Calculated properties

dissociation of an isolated CFI molecule into CI and F⁻ upon capture of a free electron by B2GP-PLYP-D3(BJ)//ωB97X-D3(BJ) (remark: not checked against measurements) → thermochemical onset at 0 K 1.49 eV
ionizing collision of an electron with a free WI₃ molecule producing WI₂ + I⁺ + 2e by PBE0-D3(BJ)//ωB97X-D3(BJ) (remark: not checked against measurements; includes a large, rough spin-orbit shift) → thermochemical onset at 0 K 13.46 eV
gas-phase dissociative electron attachment e⁻ + IrCp(CO)(PF3) → Ir(CO)(PF3)⁻ + Cp by PBE0-D3(BJ)//ωB97X-D3(BJ) (remark: not checked against measurements) → thermochemical onset at 0 K 2.11 eV
gas-phase DI process e⁻ + CF₃CN → 2e⁻ + CF₃⁺ + CN, parent molecule: trifluoroacetonitrile by CCSD(T)//ωB97X-D3(BJ) → thermochemical onset at 0 K 13.85 eV
RhBr₂⁺ + Cl + 2e⁻ channel in electron ionization of gaseous RhClBr₂ by ωB97M-V//ωB97X-D3(BJ) (remark: not checked against measurements; a ground state's spin is unsure) → thermochemical onset at 0 K 11.78 eV
gas-phase dissociative ionization e⁻ + AsH2(OMe) → AsH2⁺ + OCH3 + 2 e⁻ by ωB97M-V//ωB97X-D3(BJ) (remark: not checked against measurements) → thermochemical onset at 0 K 12.08 eV
gas-phase dissociative ionization e⁻ + Te(OH)(OMe) → Te(OH) + OCH3⁺ (rearranged) + 2 e⁻ by CCSD(T)//ωB97X-D3(BJ) (remark: not checked against measurements) → thermochemical onset at 0 K 9.59 eV
gas-phase dissociative electron attachment e⁻ + AlMe2(CH2SiMe3) → AlMe2 + CH2SiMe3⁻ by B2GP-PLYP-D3(BJ)//ωB97X-D3(BJ) (remark: not checked against measurements) → thermochemical onset at 0 K 2.77 eV
the gas-phase dissociative electron attachment e⁻ + IrOF2 → IrOF + F⁻ by CCSD(T)//ωB97X-D3(BJ) (remark: not checked against measurements; some of this molecule's thresholds have a large triples correction) → thermochemical onset at 0 K -0.36 eV
gas-phase ion-pair formation e⁻ + SiH2(NMe2)2 → SiH2(NMe2)⁺ + NMe2⁻ + e⁻ by CCSD(T)//ωB97X-D3(BJ) (remark: not checked against measurements) → thermochemical onset at 0 K 9.73 eV
dissociative electron capture by gaseous MoH(CO) to give Mo(CO)⁻ and atomic hydrogen by r2SCAN-D4//ωB97X-D3(BJ) (remark: not checked against measurements; a ground state's spin is unsure) → thermochemical onset at 0 K 1.94 eV
ionizing collision of an electron with a free FeOF molecule producing FeO + F⁺ + 2e by B2GP-PLYP-D3(BJ)//ωB97X-D3(BJ) (remark: not checked against measurements; a ground state's spin is unsure) → thermochemical onset at 0 K 23.01 eV
the gas-phase dissociative ionization e⁻ + TaF2(NH2) → TaF(NH2) + F⁺ + 2 e⁻ by r2SCAN-D4//ωB97X-D3(BJ) (remark: not checked against measurements; a ground state's spin is unsure) → thermochemical onset at 0 K 24.03 eV
the gas-phase ion-pair formation e⁻ + SiHClBrI → SiHClI⁺ + Br⁻ + e⁻ by CCSD(T)//ωB97X-D3(BJ) (remark: not checked against measurements) → thermochemical onset at 0 K 8.11 eV
gas-phase dissociative ionization e⁻ + Al(tBu)3 → Al(tBu)2⁺ + tBu + 2 e⁻ by B2GP-PLYP-D3(BJ)//ωB97X-D3(BJ) (remark: not checked against measurements) → thermochemical onset at 0 K 8.58 eV
the gas-phase ion-pair formation e⁻ + SnH3Cl → SnH3⁺ + Cl⁻ + e⁻ by CCSD(T)//ωB97X-D3(BJ) (remark: not checked against measurements) → thermochemical onset at 0 K 8.03 eV